1. Ac3Mg2Au3In (Amm2): DFT (r2SCAN) net spin moment 0.00 μB/atom
2. Mg$_{2}$Ga$_{2}$Te$_{2}$S$_{3}$ (P$\bar{3}$m1): r2SCAN+U, scaled to measurement Mn²⁺ emission energy (r2SCAN+U) 1.74 eV